Simulation summary

EAM (force field) run on TaTi5Fe2 (space group P-4m2) finished: bulk modulus = 135 GPa
HSE06 run on intermetallic Pt2CuGa(100) slab (space group I4/mmm), 7.9 Å thick film finished: DOS within ~0.2 eV of E_F = 0.267 states/eV per atom
HSE06 run on Cu2C3S3 (space group P-1), ruthenium atom occupying a copper lattice site (site 2 of 3), doped with 25% ruthenium finished: DOS within ~0.4 eV of E_F = 0.201 states/eV per atom
r2SCAN run on La2Sc2Sb2P(100) slab (space group I4/mmm), 9.6 Å thick film finished: computed band gap = 0.0 eV
HISS run on MgSO4 (space group I41/amd) finished: computed band gap = 9.2 eV
r2SCAN run on zirconium palladium nickel germanide Zr2PdNiGe4 (space group Pm), antimony atom occupying a germanium lattice site (next to 3 Ge, 2 Ni, 2 Pd and 2 Zr), 1/16 substitution finished: cell length a = 5.541 Å, b = 4.000 Å, cell parameter along the c axis = 6.307 Å, mean distance between the dopant and its 9 nearest neighbours = 2.885 Å, lattice volume change on a per-atom basis = 2.598 %
r2SCAN run on double perovskite MgLa2GeO6, hafnium atom occupying a magnesium lattice site, 1/4 substitution finished: cell length a = 5.593 Å, cell parameter along the c axis = 13.28 Å, mean distance between the dopant and its 6 nearest neighbours = 2.129 Å, lattice volume change on a per-atom basis = 2.247 %
LDA run on BeB2C2 (space group Pmmn), mercury atom occupying a boron lattice site (site 3 of 3), 1/16 substitution (remark: doubtful: it includes the strain energy of another functional's geometry) finished: ΔE_sub = 8.0 eV
r2SCAN run on zirconium molybdenum nitride ZrMo2N3 (space group P63/mcm), neutral molybdenum on the zirconium site, cell size N_atoms = 36 finished: DOS within ~0.4 eV of E_F = 0.427 states/eV per atom
r2SCAN run on cubic perovskite KNiF3, thallium atom occupying a potassium lattice site, 1/6 substitution finished: cell length a = 4.007 Å, mean distance between the dopant and its 12 nearest neighbours = 2.867 Å, lattice volume change on a per-atom basis = 1.016 %
r2SCAN run on Ca3Pd2Au (space group P4/mmm), (110) surface, 7.4 Å film finished: WF = 3.1 eV
PBEsol run on Gd2S3-type Y2O3 (space group Pnma), (001) surface, 19.2 Å film finished: electron affinity = 1.6 eV [measured: Y2O3 (Ia-3): electron affinity 1.84 eV]
r2SCAN run on AlB2-type HfB2(11-20) slab, 6.3 Å thick film finished: DOS within ~0.2 eV of E_F = 0.342 states/eV per atom
HSE06 run on sodium barium ruthenium oxide NaBa2RuO6, (110) film, ~12 Å thick finished: largest atomic spin magnetic moment = 0.582 μ_B
MACE-MPA-0 (machine-learned potential) run on HfS2Cl2, tellurium atom occupying a chlorine lattice site in a sheet, 1/12 substitution finished: ΔE_sub = 2.5 eV
r2SCAN run on yttrium iron silicide YFeSi (space group P4/nmm), (100) slab, 6.0 Å thick film finished: net magnetic moment μ = 0.7 μB per atom
PBEsol run on titanium vanadium oxide Ti2VO6 (space group P42/mnm), neutral titanium on the vanadium site, 36-atom cell, μ_i = μ_i(pure element) finished: defect formation enthalpy ΔH_f = -2.2 eV
PBEsol run on monoclinic CaGe2O5, magnesium atom occupying a germanium lattice site (4-fold site), doped with 25% magnesium finished: total spin moment per cell = 2 μ_B, largest atomic spin magnetic moment = 0.507 μ_B
PBEsol run on Zr6C2N (space group P42/mnm) finished: computed band gap = 0.0 eV
HSE12s run on MgGaAs (space group C2), (100) surface, 3.7 Å film finished: computed direct gap E_g,dir = 0.175 eV
PBEsol+DMFT run on ZrCr6P4 (space group P-6m2) finished: largest lasting magnetic moment of any d shell in the paramagnetic regime = 0.782 μ_B, max. instantaneous d moment = 2.099 μ_B
TASK run on hafnium tin sulfide HfSnS4, sheet finished: electron affinity = 5.3 eV
PBEsol run on Sr2NH (space group R-3m), neutral strontium vacancy, cell size N_atoms = 28 finished: total spin moment per cell = 2 μ_B, largest atomic spin magnetic moment = 0.491 μ_B
r2SCAN+D3(BJ) run on iridium indium oxide IrIn2O6 (space group Pnnm), (001) slab, 8.7 Å thick film finished: surface energy σ = 1.7 J m⁻²